Simulation summary

Formula	Symmetry	Theory	Distance to the next valence band [eV]
monoclinic LuO₉P₃	Cc, no. 9	r2SCAN	0.00
monoclinic Zn₃AsBr₃	#6	r2SCAN+rVV10	0.58
Na$_{3}$HoEr$_{2}$Te$_{6}$ (sodium holmium erbium telluride)	C2/m	r2SCAN+rVV10	0.00
C$_{11}$H$_{12}$N$_{4}$S$_{2}$	P$\bar{1}$	r2SCAN+rVV10	0.03
Y3AgGeS7	P63	r2SCAN	0.00
ordered BeTe$_{0.75}$Se$_{0.25}$	P$\bar{4}$m2	r2SCAN	0.00
Cs$_{2}$CaRuH$_{6}$ (cesium calcium ruthenium hydride)	P$\bar{3}$m1	r2SCAN	0.00
FrBe2F5	C2	r2SCAN	0.01
cubic CaSiO3 perovskite	Pm-3m	r2SCAN	0.00
K$_{3}$Cd$_{2}$ZnF$_{9}$ (potassium cadmium zinc fluoride)	P$\bar{3}$m1	r2SCAN	0.00
Pt(NH$_{3}$)$_{4}$Cl$_{2}$	I4/mmm	r2SCAN+rVV10	0.84
C$_{12}$H$_{20}$N$_{6}$O$_{2}$	P$\bar{1}$	r2SCAN+rVV10	0.29
MgSnF$_{6}$ (magnesium tin fluoride)	Fm$\bar{3}$m	r2SCAN	0.00
SrSbO$_{2}$I	Cmcm	r2SCAN	0.88
RbKBe2Cl6	C2/c	r2SCAN+rVV10	0.00
Rb$_{3}$GeF$_{7}$	P4/mbm	r2SCAN	0.00
Y$_{2}$Cr$_{3}$O$_{12}$ (yttrium chromium oxide)	Fddd	r2SCAN	0.00
HfNF	Pmmn	r2SCAN+rVV10	1.26
BaLaCuTeS$_{2}$	Cmcm	r2SCAN+rVV10	0.13
La$_{2}$(SeO$_{3}$)$_{3}$	P$\bar{1}$	r2SCAN	0.03
CsCuHgS$_{2}$ (cesium copper mercury sulfide)	P2/c	r2SCAN+rVV10	0.08
Rb3InSb2	Ibam	r2SCAN+rVV10	0.01
Ba2Sn	Fm-3m	r2SCAN	0.00
CaBi$_{2}$O$_{4}$ (calcium bismuth oxide)	Cm	r2SCAN	0.25